* CuHf$_4$Si$_3$ (Pmm2): DFT-r2SCAN ρλ along the worst axis 30.8 ×10⁻¹⁶ Ω m²
* NiLa$_4$B$_{14}$ (P4/mnc): DFT-r2SCAN ρλ along the worst axis 51.1 ×10⁻¹⁶ Ω m²